DFT results

* La₂Cu₃Zn₄Al in P4̄m2: r²SCAN Cu–Zn nearest-neighbor distance 2.50 Å, Zn–Al nearest-neighbor distance 2.54 Å, La–Cu nearest-neighbor distance 3.20 Å
* ZrIr₄Zn₂Ge in P4/mmm: r²SCAN plasma frequency ω_p 3.78 eV, rms electron group velocity at E_F 5.65 ×10⁵ m/s, product of resistivity and mean free path 22.0 ×10⁻¹⁶ Ω m², minimum unscreened plasma frequency 3.51 eV, highest plasma frequency ω_p in any direction 4.28 eV, ρ_0λ along the best axis 15.0 ×10⁻¹⁶ Ω m²
* BaCuZn₂F₈ in P1̄: r2SCAN shifted to the HSE06 gap photon energy at which the direct absorption coefficient reaches 1 μm⁻¹ 4.92 eV, computed absorption edge offset above E_g 0.18 eV, photon energy at which the direct absorption coefficient reaches 10 μm⁻¹ 8.22 eV, absorption coefficient at 589 nm from direct transitions 0.00 per μm, limiting efficiency of a 0.5-micrometre-thick solar cell based on the direct absorption spectrum 0.0 %
* Sc₃HfP₄ in Cmmm: r²SCAN worst-axis ρ_0λ 21.7 ×10⁻¹⁶ Ω m²
* Ti₂FeCoIr₂Ga₂ in P4̄m2, 193Ir Mössbauer spectroscopy: r²SCAN average Mössbauer isomer shift (IS) referenced to iridium metal 0.67 mm/s
* lanthanum copper oxytelluride in P4/nmm: r²SCAN electric field gradient (EFG) V_zz at lanthanum nuclei 10.5 ×10²¹ V/m², La quadrupolar asymmetry parameter η_Q 0.00, absolute value of eQV_zz/h at the lanthanum nucleus 52.5 MHz, frequency of the uppermost La NQR line 11.2 MHz, electric field gradient (EFG) V_zz at copper nuclei -0.50 ×10²¹ V/m², Cu quadrupolar asymmetry parameter η_Q 0.00
* Cs₂IrH₄F₁₀ in P2₁/c: r²SCAN per-atom electron population of the occupied Cs(5p) states 6.0, normalized first moment of the occupied Cs 5p projected density of states about the VBM -6.29 eV, per-atom electron population of the occupied Ir(5d) states 6.4, normalized first moment of the occupied Ir 5d projected density of states about the VBM -3.18 eV, per-atom electron population of the occupied H(1s) states 0.3, normalized first moment of the occupied H 1s projected density of states about the VBM -7.86 eV
* Cu₂CdB₂O₆ in P2₁/c: r2SCAN+U per-atom electron population of the occupied Cu(3d) states 9.2, normalized first moment of the occupied Cu 3d projected density of states about the VBM -3.36 eV, per-atom electron population of the occupied Cd(4d) states 9.9, normalized first moment of the occupied Cd 4d projected density of states about the VBM -6.43 eV, per-atom electron population of the occupied B(2p) states 1.1, normalized first moment of the occupied B 2p projected density of states about the VBM -5.45 eV
* β-copper(II) diphosphate in C2/m: r²SCAN effective mass of holes at 5° to the a-axis 2.7 m₀, effective mass of holes at 5° to the ab-plane normal 19 m₀, hole effective mass along b 25 m₀
* Pt₄SnGe in C2/c: r²SCAN Pt 5d partial density of states at the Fermi level per eV per Pt atom 0.12, Sn 5s partial density of states at the Fermi level per eV per Sn atom 0.042, Sn 5p partial density of states at the Fermi level per eV per Sn atom 0.20, Ge 4s partial density of states at the Fermi level per eV per Ge atom 0.029, Ge 4p partial density of states at the Fermi level per eV per Ge atom 0.18
* TaNiPd6 in I4/mmm: r²SCAN reflectance at a wavelength of 450 nm 60 %, reflectance at a wavelength of 550 nm 65 %, reflectance at a wavelength of 633 nm 68 %, reflectance at a wavelength of 650 nm 67 %
* Rb₂TcCl₅F in I4mm: r2SCAN+rVV10 effective mass of conduction electrons within the a–b plane 20 m₀
* Hf₃Te₄ in P6₃/m: r2SCAN+rVV10 average interband ε₂ between 800 and 2500 nm 25
* V₆MoIr in Amm2: r²SCAN unscreened Drude plasma energy 5.14 eV, lowest of the three principal unscreened plasma energies 4.65 eV, first (lowest) plasmon energy 11.06 eV, localized surface plasmon resonance quality factor −ε_1/ε_2 at 633 nm 0.15, solar absorptance α_s (opaque) 35 %, visible light transmission (VLT) through a 10 nm film 17 %
* Rb2AlH2F3 in Cmmm: r²SCAN electron density-of-states effective mass 1.5 m₀, effective conduction band density of states (300 K) 4.7e+19 cm^-3, energy separation to the next conduction band 2.08 eV, valence-band hole effective mass 3.2 m₀, DOS effective mass m*_DOS (holes) 3.3 m₀, 300 K effective density of valence-band states N_V 1.5e+20 cm^-3
* Cu₅(NH₃)₄(CN)₆ in P2₁/c: r2SCAN+rVV10 E above hull 170 meV atom⁻¹, cohesive energy 4.36 eV per atom, D_calc 2.62 g/cm^3
* Rb₄Pa₃UO₁₂ in Im3̄m: HSE06 computed energy band gap 4.0 eV
* CuAsSe in P-3m1: r²SCAN unscreened Drude plasma energy 3.18 eV, lowest of the three principal unscreened plasma energies 3.08 eV, first (lowest) plasmon energy 17.77 eV, solar absorptance α_s (opaque) 58 %, visible light transmission (VLT) through a 10 nm film 47 %, energy width ΔE of the hyperbolic window 0.00 eV
* Mg₉Si₅ in R32: r²SCAN enthalpy of formation -0.1 eV per atom
* Ta5Nb4 in Fmmm: r²SCAN 44 component of the elastic stiffness tensor in Voigt notation 45.7 GPa, 55 component of the elastic stiffness tensor in Voigt notation 60.3 GPa, 66 component of the elastic stiffness tensor in Voigt notation 49.4 GPa
* ScFeCoB2 in I-4m2: r²SCAN shear modulus of elasticity 115 GPa, E 292 GPa, Poisson ratio 0.27, D_calc 5.86 g/cm^3, modulus of hydrostatic compression 211 GPa, universal anisotropy index A^U 1.5
* Ta₅Nb₄Sn₂ in P1̄, 119Sn Mössbauer spectroscopy: r²SCAN Sn isomer shift relative to CaSnO₃ or SnO₂ 1.73 mm/s, quadrupolar splitting for Sn -1.39 mm/s, electric field gradient (EFG) V_zz at tin nuclei 15.8 ×10²¹ V/m², Sn quadrupolar asymmetry parameter η_Q 0.61
* La₅Te₅S₂ in C2/m: r2SCAN+rVV10 plasma frequency ω_p 1.64 eV, rms electron group velocity at E_F 4.37 ×10⁵ m/s, product of resistivity and mean free path 81.6 ×10⁻¹⁶ Ω m², minimum unscreened plasma frequency 0.94 eV, highest plasma frequency ω_p in any direction 2.32 eV, ρ_0λ along the best axis 41.8 ×10⁻¹⁶ Ω m²
* Ta₃Mo₇ in C2/m: r²SCAN D(E_F) with spin-orbit interaction 0.47 per eV per atom